Computed values

compound, symmetry, system, theory, remark, result
"Si(100)(2×1) with 0.5 ML NH2 and 0.5 ML H paired on each dimer, with NH2 confined to one side of the row", -, "F atom (bonded to Si of the surface; one of 2 alike) of reacted SF6 (split into F4S (with no bond to the surface) and 2 × F (on Si)), coverage 0.85 per nm²", r2SCAN+rVV10, other products may be lower, bond length between adsorbate F and surface Si 1.61 angstrom; height above the topmost non-hydrogen atom of the adsorbate-free surface -0.1 angstrom
4H-SiC, P63mc, "F on C's site next to Ge on Si's site, 4H polytype, charge -1, C1 symmetry", RPBE at r2SCAN's lattice, -, d(F–Si) at the defect 1.662 angstrom